DFT results

O* on Al/Co-terminated CoAl(110) bearing 6.6 O* per nm², 0.91 nm² cell by RPBE//rev-vdW-DF2 (remark: the same calculation in rev-vdW-DF2 missed its lab check on clean surfaces) => ΔE_form (ref. H2O(g) and H2(g)) -0.53 eV, adsorption energy difference from the bare surface (positive if weaker) -0.21 eV
(2×1)-reconstructed Si0.5Ge0.5(100) surface with each dimer atom capped by a single hydrogen atom, reaction Si-H* + SiCl4 → Si-SiCl3* + HCl (ligand exchange on a hydrogen-ended surface), 1.22 nm² cell by r²SCAN+rVV10 (remark: one random arrangement of the alloy) => d(H–Cl) at the TS (bond formed) 1.96 Å, TS distance between the two Si atoms that become bonded 2.75 Å, transition-state interatomic distance of the Si–H bond broken in the reaction 1.77 Å, transition-state interatomic distance of the Si–Cl bond broken in the reaction 3.04 Å, νi(TS), lower bound 476 cm-1
P42/nmc tetragonal ZrO2, La on 6.25% of cation sites, compensating O vacancies on 1.56% of O sites, clamped to the polar phase's (111) plane at +2% biaxial strain, in its own lowest orientation, one quasi-random Zr30La2O63 cell by r²SCAN+rVV10 (remark: this method missed its lab check; the tetragonal cell is distorted, and is tetragonal only on average) => ΔE relative to the polar Pca2_1 film -5.4 meV per formula unit
HfSiO4 (I4_1/amd), Co_Hf center, net spin 3 μB at charge -2 and 2 μB at charge -3 by DFT-r2SCAN (remark: such energies were too low in their lab check) => vertical optical ionization energy, electron to the conduction band, initial charge state -3 1.07 eV, vertical luminescence energy for valence-band hole capture, initial defect charge -3 4.92 eV
Zr replacing Al near the interface of an amorphous ZrO2 layer on amorphous Al2O3, 0.8 Å into the amorphous Al2O3 from interface 1, at a site bonded to 5 O by TASK (remark: one site in one model; includes a wider rearrangement of the stack; not converged with the cell's size; the same calculation in HSE06 missed its lab check) => effective U for charge state 0 -0.10 eV
4H-SiC, substitutional vanadium on the silicon site complexed with a carbon self-interstitial, 4H polytype, charge 0, spin 1/2, on the quasi-cubic site of Si, about Cs symmetry, nucleus: C with 1 C at 1.34 Å, 2 Si at 1.85 Å and 1 V at 2.04 Å, 2.04 Å from the atom with the most spin by DFT-HSE06 => principal ¹³C hyperfine coupling constant of smallest magnitude -6.65 MHz, intermediate-magnitude principal value of the ¹³C hyperfine tensor -24.7 MHz, largest-magnitude principal value of the ¹³C hyperfine tensor -36.0 MHz, core contribution to A_iso(¹³C) -3.07 MHz
amorphous In-Ga-Zn oxide (In:Ga:Zn = 2:1:3), Zn atom (bonded to 5 O; 3.30 Å from the defect) at an O vacancy (charge +2; the missing O was bonded to 2 In and 1 Zn; nearest metals In at 2.3 Å, In at 2.5 Å, Zn at 2.8 Å, Ga at 2.9 Å and Ga at 3.0 Å) by LAK on r²SCAN geometries (remark: such values missed their lab check; a learned potential made the glass) => nuclear quadrupole coupling constant C_Q of ⁶⁷Zn 36.0 MHz
isolated slab with 8 metal-atom layers built from bulk ferroelectric Pca21 HfO2 in the (101) orientation, polar axis c, with 3 HF taken up on each face per 36 Å² cell by r²SCAN+rVV10 (remark: not checked against measurements; it may have no barrier to the lower form; only metastable) => deviation of the cation interplanar spacing d_1,2 from its bulk value (planes indexed from the surface with positive polarization charge) -4.6 %, deviation of the cation interplanar spacing d_2,3 from its bulk value (planes indexed from the surface with positive polarization charge) 2.1 %, deviation of the cation interplanar spacing d_3,4 from its bulk value (planes indexed from the surface with positive polarization charge) 2.0 %, deviation of the cation interplanar spacing d_4,5 from its bulk value (planes indexed from the surface with positive polarization charge) 1.7 %, deviation of the cation interplanar spacing d_5,6 from its bulk value (planes indexed from the surface with positive polarization charge) 1.5 %, deviation of the cation interplanar spacing d_6,7 from its bulk value (planes indexed from the surface with positive polarization charge) 1.3 %
clean TiN(100) slab, etch step O3(g) → O (on 1 Ti) + O2 (on 2 Ti) (O3 breaking its O-O bond), 1.16 nm² cell by rev-vdW-DF2//r²SCAN+rVV10 (remark: not checked against measurements) => adsorption energy before reaction (negative if bound) -4.36 eV, reaction energy relative to the separated reactants -7.13 eV
monoclinic ZrO2 (P2_1/c), Ru_Zr center, charge 0, spin 1, about C1 symmetry by PBEsol on HSE06 geometries => net spin magnetization summed over all O sites 0.52 electrons, net spin magnetization summed over all Ru sites 1.43 electrons, net spin magnetization summed over all Zr sites 0.05 electrons
H3O⁺-mediated Ti–O bond hydrolysis in Ti(OH)3–OTi(OH)3 (TiO2 cluster model) in aqueous solution, 4 further explicit waters, etchant at 1 mol/L, hydrolysis by ωB97M-V/SMD//B3LYP-D4 (remark: this method missed its lab check; includes the metal's uptake of water; the metal may hold too few waters; forms with a further bridge, which can be much lower, were left out) => electronic energy of the reactant complex relative to the isolated reactants -115.6 kJ mol⁻¹, Eel(TS) − ΣE_el(isolated reactants) for Ti–O cleavage -66.5 kJ mol⁻¹, electronic energy change from the isolated reactants to the product complex -78.6 kJ mol⁻¹
Ga-site-doped GaAs (F-43m) with 3.4×10²⁰ Zr atoms per cm³ (1.56% of that sublattice), periodic array of neutral dopants, at the undoped r2SCAN lattice, no spin-orbit coupling by DFT-r2SCAN (remark: not checked against measurements; dopant states pin the Fermi level, so the carrier count is an estimate) => host-core-aligned shift of the valence band maximum (VBM) with doping -0.049 eV, spectral weight PKm(k) of the valence band edge state 96 %, zirconium character of the valence band edge 1.2 %, valence band edge spin splitting (minority minus majority) 0.004 eV, doping-induced conduction band edge shift (aligned at the host cores) 0.023 eV, retained spectral weight at the conduction band minimum (CBM) 96 %
the product complex of the gas-phase abstraction Al(N(CH3)2)3 + O → Al(CH3NCH2)(N(CH3)2)2 + OH, triplet by ωB97M-V//ωB97X-D3(BJ) (remark: not checked against measurements) => H_rel (298 K, separated reactants as zero) -339.4 kJ mol⁻¹
amorphous Al2O3/amorphous In3GaZn2O8 heterostructure, Ga atom (bonded to 4 O at 1.81 to 1.91 Å; 3.0 Å from the defect's centre; 2.1 Å into the amorphous In3GaZn2O8 from the interface) at an O vacancy (charge +2; 0.6 Å into the amorphous In3GaZn2O8 from the interface) in a stack by PBEsol ΔSCF on HSE06 geometries (remark: atoms' shifts narrowly missed their lab check; one small model of the interface; includes a wider rearrangement of the stack; atoms move off their sites) => defect-induced shift in the Ga 2p binding energy of the same atom 0.07 eV, initial-state component of the Ga 2p CLS vs. the same atom in the defect-free cell 0.17 eV, Ga 2p chemical shift due to final-state effects, relative to the same atom in the defect-free system -0.10 eV
otherwise Cl-terminated Si(001)-(2×1), reaction B(CH3)3(g) → B(CH3)2* + CH3* (dissociative adsorption) at the two atoms of one dimer (bare Si and bare Si), 2.36 nm² cell by transition-state theory on r²SCAN+rVV10 (remark: this method missed its lab check on barriers) => log10 of the number of barrier crossings per second per free site from the gas at 1 Torr and 400 °C 2.4, log10 of the number of barrier crossings per second per free site from the gas at 1 Torr and 600 °C 2.2, log10 of the number of barrier crossings per second per free site from the gas at 1 Torr and 800 °C 2.0, log10 of the number of barrier crossings per second per free site from the gas at 1 Torr and 1000 °C 2.0, decadic logarithm of the unimolecular rate constant (s⁻¹) for reaction of the adsorbed complex at 400 °C 9.9, decadic logarithm of the unimolecular rate constant (s⁻¹) for reaction of the adsorbed complex at 600 °C 10.1
monoclinic Ga2O3, Sr_Ga center, charge 0, spin 1/2, on the Ga site with 6 O at a mean 2.00 Å, about C1 symmetry, nucleus: Ga with 6 O at 1.93 to 2.09 Å, 2.09 Å from the atom with the most spin by DFT-HSE06 (remark: a lower, rearranged state exists; the sign means little, as η is near 1) => ⁶⁹Ga nuclear quadrupole coupling eQV_zz/h -15.1 MHz, ηQ 0.97
interstitial H near the interface of SiO2 on Si0.75Ge0.25(110) strained to Si, 0.3 Å into the Si0.75Ge0.25 from interface 1, bonded to 2 Si at charge +1, bonded to 1 Si at charge -1 by DFT-r2SCAN (remark: one site in one model; shallow levels aren't counted) => equilibrium trap charge state with the Fermi level at Ev of Si0.75Ge0.25 1 e, charge state with the lowest formation energy for EF at the CBM of Si0.75Ge0.25 -1 e
reactant complex of the gas-phase reaction HfCp2Cl2 + Si(NH2)4 → Hf(NH2)CpCl2 + Si(NH2)3(cyclo[CHCHCHCHCH]), singlet; second reactant: a molecular model of an amino group; surface modeled: silicon nitride by r²SCAN-D4//ωB97X-D3(BJ) (remark: not checked against measurements) => H_rel (298 K, separated reactants as zero) -21.2 kJ mol⁻¹
EtOH adsorbed on α-cristobalite SiO2(101) with 4.9 Si-H per nm², coverage 0.61 per nm², intact by r²SCAN+rVV10 => surface distortion energy 0.03 eV, adsorbate distortion energy 0.00 eV, adsorbate-surface interaction energy E_int at the adsorbed geometry -0.40 eV, non-local van der Waals contribution to the adsorption energy -0.17 eV
(CH3)3CNH2(ads) → (CH3)3CNH(ads) + H(ads) on Mo(110) at an O precoverage of 10.7 nm⁻², 1.12 nm² cell by optB88-vdW//rev-vdW-DF2 (remark: the same calculation in rev-vdW-DF2 missed its lab check on clean surfaces' barriers; the layer has a lower arrangement that the search missed; the barrier may be too high, as the path starts above the reactants' lowest state; the layer rearranges into a higher form than its reference, and a lower one may exist; any barrier to entering the layer is left out) => transition-state energy referenced to the vapor-phase reactant -0.13 eV
wurtzite AlN with Mg on 25% of the cation sites and Zr on 25% of the cation sites, with the dopants confined to every second basal plane, stress-free, Al24Mg12Zr12N48 cell by r²SCAN+rVV10 => effective coordination of N atoms 3.8, mean bond length of nitrogen atoms 1.982 Å
bare Ti(0001), ordered monolayer of the carboxylic acid C7H6O2 (R-COOH → RCOO* + ½ H2, R = phenyl), 3.37 molecules per nm², 1 per cell by r²SCAN+rVV10 on rev-vdW-DF2 geometries (remark: not checked against measurements; r2SCAN+rVV10's magnetism here may be an artefact) => surface work function prior to functionalisation 4.62 eV
NH2 on CH2CHCH2/Ir(211) at a precoverage of 1.8 CH2CHCH2/nm², 1.09 nm² cell by optB88-vdW//rev-vdW-DF2 (remark: the same calculation in rev-vdW-DF2 missed its lab check on clean surfaces) => ΔE_form (ref. NH3(g) and H2(g)) -1.10 eV, adsorption energy difference from the bare surface (positive if weaker) 0.19 eV
product complex of the gas-phase ligand exchange Ir(hfac)(CO)2 + SiH3N(CH3)2 → Ir(N(CH3)2)(CO)2 + SiH3OC(CF3)(CHC(CF3)(O)), singlet; hfac: hexafluoroacetylacetonate by PBE0-D3(BJ)//ωB97X-D3(BJ) (remark: not checked against measurements) => H_rel (298 K, separated reactants as zero) -30.4 kJ mol⁻¹
hydrogenation of the surface acac ligand to Hacac* by CH3OH*, leaving CH3O*, on Rh(100), Hacac: acetylacetone (enol), acac: acetylacetonate by harmonic transition-state theory on rev-vdW-DF2 (remark: this method missed its lab check on barriers; close to its periodic image, so may depend on the cell's size) => base-10 logarithm of the per-site reverse rate constant in s⁻¹ at 300 °C and unit coverages 9.5
gaseous Cr(O)Et2, name: diethyloxochromium by ωB97M-V//ωB97X-D3(BJ) (remark: not checked against measurements) => adiabatic ionization energy (rearranged cation) 7.27 eV
In-Ga-Zn oxide (amorphous, 2:1:2 metal atomic ratio), Zn atom (bonded to 4 O; 3.93 Å from the defect) at an O vacancy with one H 2.2 Å away (charge -1; as H on metal; the missing O was bonded to 1 In and 3 Zn; the metals nearest to the vacant site are Zn at 1.5 Å, In at 1.9 Å, Zn at 2.4 Å, Zn at 2.5 Å and Zn at 3.7 Å) by DFT-r2SCAN (remark: such values missed their lab check; a learned potential made the glass; metals trap two of the electrons, and in HSE06 such forms are almost never as stable as charge +1) => nuclear quadrupole coupling constant C_Q of ⁶⁷Zn 14.2 MHz, asymmetry parameter η of the electric field gradient tensor 0.08
In-Ga-O in the amorphous phase (In:Ga at. ratio 1:2), O atom (bonded to 3 In and 1 Ga; 3.63 Å from the defect) at interstitial H (charge -1; as a hydroxyl; nearest metals Ga at 2.4 Å, Ga at 2.6 Å, In at 2.6 Å, Ga at 2.7 Å and In at 3.0 Å) by HSE06 on r²SCAN geometries (remark: such values missed their lab check; a learned potential made the glass; metals trap two of the electrons, and in HSE06 such forms are almost never as stable as charge +1) => C_Q(¹⁷O) -2.58 MHz
wurtzite AlN (P6_3mc), C_N–Li_Al complex, charge -1, atom: Al with 3 N at 1.87 to 1.93 Å and 1 C at 1.93 Å, 1.9 Å from the defect by PBEsol ΔSCF on r²SCAN geometries (remark: such values missed their lab check, which had only other elements) => Al 2p XPS chemical shift relative to the defect-free host -0.88 eV
antiferrodistortive TiSrO3, Hg_Ti center, net spin 1 μB at charge -1 and 0 μB at charge -2 by HISS (remark: one charge is never the lowest (negative U); depends on the cell's size; may include a distortion of the host itself; such values missed their lab check) => PL band width W(0 K) for electron capture by the -1 state 0.53 eV
Ga-Zn-O in the amorphous phase (Ga:Zn at. ratio 5:1), O atom (bonded to 3 Ga; 2.05 Å from the defect) at an O vacancy holding two H (charge 0; as two H on metals; the missing O was bonded to 3 Ga; nearest metals Ga at 1.7 Å, Ga at 1.9 Å, Ga at 2.1 Å, Zn at 2.9 Å and Ga at 3.0 Å) by HSE06 on r²SCAN geometries (remark: such values missed their lab check; a learned potential made the glass) => C_Q(¹⁷O) 5.67 MHz
hydroxylated wurtzite ZnO(0001), with 5.6 bridging OH per nm², C atom (bonded to 3 H and N; C-N 1.45 Å; one of 4 alike) of intact adsorbed Hf(NMe2)4, coverage 0.92 per nm² by HSE06 ΔSCF on r²SCAN+rVV10 geometries (remark: not checked against measurements; the slab has an unscreened polarization field; a bond of the surface opens) => C 1s CLS referenced to C bonded to 3 H and N in free Hf(NMe2)4, average of 8 like atoms -2.70 eV